Task: estimate the LDA (VWN) result for Au1 Ga1 Sc1 Zr1 [F-43m].
Answer: D(E) averaged from about 0.2 eV below to about 0.2 eV above E<sub>F</sub> 1.369 states/eV per atom and mean magnitude of the group velocity on the Fermi surface 1.854 10⁵ m/s

Q: What does DFT (LDA) give for Pt3 Se5 Te1 [P31m]?
A: The D(E) averaged from about 0.2 eV below to about 0.2 eV above E<sub>F</sub> is 0.295 states/eV per atom.

Task: estimate the DFT-PBE result for Ag1 Al4 Ni2 Ru1 [P4/mmm].
Answer: D(E) averaged from about 0.2 eV below to about 0.2 eV above E<sub>F</sub> 0.466 states/eV per atom

Q: What does DFT-PBE give for TaMo [Cmmm]?
A: The D(E) averaged from about 0.2 eV below to about 0.2 eV above E<sub>F</sub> is 0.750 states/eV per atom.

Q: What does DFT (LDA) give for O6 Pb2 Ru1 Ti1 [I4/m]?
A: The D(E) averaged from about 0.2 eV below to about 0.2 eV above E<sub>F</sub> is 0.563 states/eV per atom and the largest local spin magnetic moment μ<sub>spin</sub> is 0.001 μB.

Task: estimate the DFT-PBE result for C5 Hf2 Ti3 [R-3m] (+1% biaxial strain parallel to (0001), zero out-of-plane strain).
Answer: D(E) averaged from about 0.2 eV below to about 0.2 eV above E<sub>F</sub> 0.160 states/eV per atom, strain energy 3.991 meV atom⁻¹ and average in-plane normal stress (+ tensile, − compressive) 5.700 GPa

Q: What does DFT-r2SCAN give for C4 Hf2 W1 Zr1 [C2/m] (-1.5% biaxial strain parallel to (100), zero out-of-plane strain)?
A: The D(E) averaged from about 0.2 eV below to about 0.2 eV above E<sub>F</sub> is 0.272 states/eV per atom, the strain energy is 11.89 meV atom⁻¹ and the average in-plane normal stress (+ tensile, − compressive) is -10.90 GPa.

Task: estimate the DFT (LDA) result for Mo3Pt [Pm-3m].
Answer: D(E) averaged from about 0.2 eV below to about 0.2 eV above E<sub>F</sub> 0.828 states/eV per atom

Q: What does DFT (LDA) give for Sr2HfRuO6 [I4/m]?
A: The D(E) averaged from about 0.2 eV below to about 0.2 eV above E<sub>F</sub> is 0.328 states/eV per atom, the spin polarization near the Fermi level is -68.11 % and the largest local spin magnetic moment μ<sub>spin</sub> is 1.361 μB.

Task: estimate the revPBE result for C1 Fe1 Sb1 Te1 [Pmn2<sub>1</sub>] (with the lattice vectors of RuFeCTe).
Answer: D(E) averaged from about 0.2 eV below to about 0.2 eV above E<sub>F</sub> 0.460 states/eV per atom and largest local spin magnetic moment μ<sub>spin</sub> 0.519 μB

Q: What does DFT-PBE give for Ag2 Au1 Pd1 [Pmm2] (-3% biaxial strain parallel to (001), zero out-of-plane strain) (remark: doubtful: the k-mesh, or the interpolation on it, may be too coarse)?
A: The D(E) averaged from about 0.2 eV below to about 0.2 eV above E<sub>F</sub> is 0.286 states/eV per atom and the mean magnitude of the group velocity on the Fermi surface is 9.683 10⁵ m/s.

Q: What does DFT-PBE give for Au1 Pd1 Sb4 Sn4 [C222] (-1.2% uniaxial deformation along [010]) (remark: doubtful)?
A: The D(E) averaged from about 0.2 eV below to about 0.2 eV above E<sub>F</sub> is 0.485 states/eV per atom.

Q: What does DFT-PBEsol give for ZrN (zirconium mononitride) [P6<sub>3</sub>/mmc]?
A: The D(E) averaged from about 0.2 eV below to about 0.2 eV above E<sub>F</sub> is 0.344 states/eV per atom and the mean magnitude of the group velocity on the Fermi surface is 5.690 10⁵ m/s.

Q: What does MS2 give for Cd1 O2 Zn1 [P-6m2]?
A: The D(E) averaged from about 0.2 eV below to about 0.2 eV above E<sub>F</sub> is 0.020 states/eV per atom.

Task: estimate the DFT (LDA) result for Ge4 Ni2 Pd1 Ru1 [Pm].
Answer: D(E) averaged from about 0.2 eV below to about 0.2 eV above E<sub>F</sub> 0.368 states/eV per atom

Q: What does PW91 give for dhcp aluminum ((0001)-plane biaxial strain: +1%)?
A: The D(E) averaged from about 0.2 eV below to about 0.2 eV above E<sub>F</sub> is 0.415 states/eV per atom and the mean magnitude of the group velocity on the Fermi surface is 12.91 10⁵ m/s.

Task: estimate the DFT-PBE result for Al2 Pt1 Ta1 [I4/mmm].
Answer: D(E) averaged from about 0.2 eV below to about 0.2 eV above E<sub>F</sub> 0.572 states/eV per atom and mean magnitude of the group velocity on the Fermi surface 3.556 10⁵ m/s

Q: What does DFT (LDA) give for HfC (hafnium monocarbide) [P6<sub>3</sub>/mmc] (with the lattice vectors of HfN)?
A: The D(E) averaged from about 0.2 eV below to about 0.2 eV above E<sub>F</sub> is 0.233 states/eV per atom.

Task: estimate the PBE+D3(BJ) result for Cu1 In1 [R-3m].
Answer: D(E) averaged from about 0.2 eV below to about 0.2 eV above E<sub>F</sub> 0.411 states/eV per atom

Task: estimate the DFT-PBE result for Re1 Se4 W1 [P-6m2].
Answer: D(E) averaged from about 0.2 eV below to about 0.2 eV above E<sub>F</sub> 0.562 states/eV per atom

Task: estimate the r2SCAN+SOC result for BaIrO<sub>3</sub> (barium iridate) [Pm-3m].
Answer: D(E) averaged from about 0.2 eV below to about 0.2 eV above E<sub>F</sub> 0.586 states/eV per atom

Task: estimate the DFT-r2SCAN result for Al1 B4 N4 P1 [R3m].
Answer: D(E) averaged from about 0.2 eV below to about 0.2 eV above E<sub>F</sub> 0.034 states/eV per atom

Q: What does DFT-PBEsol give for Ge6 Nb1 Ta2 [C222] ((010)-plane biaxial strain: +1%)?
A: The D(E) averaged from about 0.2 eV below to about 0.2 eV above E<sub>F</sub> is 0.398 states/eV per atom, the strain energy is 3.608 meV atom⁻¹ and the average in-plane normal stress (+ tensile, − compressive) is 3.808 GPa.

Task: estimate the WC result for Ge1 Si1 Ti1 Zr1 [Pmm2] (+3% uniaxial deformation along [100]).
Answer: D(E) averaged from about 0.2 eV below to about 0.2 eV above E<sub>F</sub> 0.543 states/eV per atom and mean magnitude of the group velocity on the Fermi surface 3.671 10⁵ m/s